Compound; Symmetry; Method; Remark; Hole conductivity effective mass (directional harmonic mean) [m_e]
Sr2In2O5; I-42m; HLE16; doubtful; 2.406